Q: What does r2SCAN+rVV10 give for MgGa2Br8 (P-1)?
A: The V/N is 30.3 Å³/atom.

Task: estimate the r2SCAN+rVV10 result for Zr2SiAsSe2 (P-4m2).
Answer: theoretical density 6.46 g cm⁻³, energy relative to competing phases 40 meV atom⁻¹, crystal binding energy relative to isolated atoms 5.42 eV/atom and N(EF) 0.33 per eV per atom

Task: estimate the PBEsol, Reuss's bound at 300 K result for K4P3 (Cmcm).
Answer: BR (300 K, PBEsol) 15.6 GPa

Task: estimate the PBE result for PdTa5Hf2 (P4/mmm).
Answer: magnetic moment per atom 0.00 Bohr magnetons per atom

Task: estimate the r2SCAN+rVV10 result for NbSe2Br2 (C2/m).
Answer: ΔHf -0.90 eV/atom

Task: estimate the r2SCAN result for BiAcSe (I4/mmm).
Answer: theoretical density 8.87 g cm⁻³, energy relative to competing phases -67 meV atom⁻¹, crystal binding energy relative to isolated atoms 4.45 eV/atom and N(EF) 0.08 per eV per atom

Q: What does HSE06 give for SnCa2Sr2S5 (C2)?
A: The theoretical Eg is 2.43 eV.

Q: What does PBE, from the optical spectrum give for Li3F2 (P-3m1) (wavelength: 633, thickness: 10)?
A: The Drude plasma frequency is 3.58 eV.

Q: What does PBEsol with the coupling to phonons give for AlGa2Li (P4/mmm)?
A: The electronic specific heat coefficient γ is 4.33 mJ/(mol K²).

Task: estimate the r2SCAN result for AlRe2B (P63/mmc).
Answer: theoretical density 13.38 g cm⁻³, crystal binding energy relative to isolated atoms 6.29 eV/atom and N(EF) 0.80 per eV per atom

Task: estimate the r2SCAN+rVV10 result for In2KPS2 (P-4m2).
Answer: V/N 26.0 Å³/atom

Task: estimate the r2SCAN result for Ti6NiSbH (Pmm2).
Answer: ΔHf -0.32 eV/atom

Task: estimate the r2SCAN result for KCaBe4As4 (Cmmm).
Answer: magnetic moment per atom 0.00 Bohr magnetons per atom

Q: What does Boltzmann equation in PET-MAD (on a structure that the potential relaxed and DFT didn't) give for half-Heusler BiNiY (temperature: 300)?
A: The directionally averaged lattice contribution to the thermal conductivity at 300 K (MLFF + BTE) is 6.60 W/m-K, the phonon thermal conductivity in the direction of highest conductivity at 300 K from Boltzmann transport calculations with an ML potential is 6.60 W/m-K, the LTC in the most thermally resistive direction at 300 K from the phonon Boltzmann equation with MLIP force constants is 6.60 W/m-K, the max-to-min anisotropy ratio of the phonon thermal conductivity at 300 K from BTE calculations with a machine-learned force field is 1.00, the average isotopically pure lattice thermal conductivity at 300 K (BTE, machine-learning potential) is 6.60 W/m-K and the phonon ⟨Γ/ω⟩ at 300 K (MLIP, BTE) is 0.8 %.

Q: What does isotropic Eliashberg theory in PBEsol give for C49 HfGe2?
A: The superconducting transition temperature from isotropic Eliashberg theory is 0.0 K.
Experimentally, it has a superconducting temperature of 2.2 K.

Task: estimate the r2SCAN+rVV10 result for MoZrTe4 (P2/m).
Answer: V/N 28.6 Å³/atom

Q: What does r2SCAN give for Au2O3 (Fdd2)?
A: The magnetic moment per atom is 0.00 Bohr magnetons per atom.

Task: estimate the isotropic Eliashberg theory in PBEsol result for Tc7MoZr2Sc2 (R3m).
Answer: superconducting transition temperature from isotropic Eliashberg theory 12.8 K

Task: estimate the r2SCAN+rVV10 result for Lu4ReTe2 (P4/mmm).
Answer: theoretical Eg 0.00 eV

Task: estimate the HSE06 result for Zn2MoO4Br2 (C2).
Answer: theoretical Eg^dir 5.00 eV

Task: estimate the PBEsol with the coupling to phonons result for TcLaSi (P4/nmm).
Answer: electronic specific heat coefficient γ 6.97 mJ/(mol K²)

Q: What does r2SCAN give for Sr3In11 (Immm)?
A: The theoretical density is 6.36 g cm⁻³, the energy relative to competing phases is 7 meV atom⁻¹, the crystal binding energy relative to isolated atoms is 2.69 eV/atom and the N(EF) is 0.38 per eV per atom.

Q: What does PBEsol give for Rh2KP2 (I4/mmm)?
A: The bulk resistivity at room temperature is 19.6 μΩ·cm.

Q: What does r2SCAN give for HfNi2S2 (P-3m1)?
A: The V/N is 14.0 Å³/atom.

Task: estimate the r2SCAN+rVV10 result for Hg3Ag2Y3 (P-62m).
Answer: largest intraband plasma frequency 5.82 eV and plasma frequency anisotropy ωp,max/ωp,mid 1.5

Task: estimate the r2SCAN+rVV10 result for Ga2Th (I41/amd).
Answer: width of the energy window where the principal components of Re ε differ in sign 0.00 eV, metric chroma (C*) 3, CIE 1976 lightness (L*) 79, CIELAB a* -2, b* (yellowness/blueness) 2 and smallest principal value of ħω_p 1.90 eV

Task: estimate the r2SCAN+rVV10 result for RbLaS2 (R-3m).
Answer: ΔHf -2.19 eV/atom

Q: What does r2SCAN give for Tl4BS3I (Cm)?
A: The theoretical density is 6.29 g cm⁻³ and the crystal binding energy relative to isolated atoms is 3.26 eV/atom.

Q: What does HSE06 give for NbOBr2 (C2)?
A: The theoretical Eg^dir is 1.95 eV.

Task: estimate the r2SCAN result for Co2YB2C (I4/mmm).
Answer: maximum atomic magnetic moment μ_max 1.02 μB, saturation magnetization 0.00 T, absolute value of the spin polarization at EF 0.0 % and E(lowest non-FM order) − E(FM) -37 meV per magnetic atom

Task: estimate the r2SCAN+rVV10 result for tetragonal CuI.
Answer: electron density-of-states effective mass 0.23 m0, electron effective mass in the lightest direction 0.23 m0, electron effective mass in the heaviest direction 0.25 m0, vertical energy gap from the conduction band edge to the next band up 1.39 eV, DOS effective mass md* for holes 1.90 m0 and effective hole mass mh* along the direction of smallest mass 0.64 m0
In the lab, CuI (F-43m) shows an electron mass of 0.33 m_e. In the lab, CuI (γ, F-43m) shows a hole mass of 1.4 m_e.

Task: estimate the HSE06 result for Sn2PbO6 (Cm).
Answer: theoretical Eg^dir 2.22 eV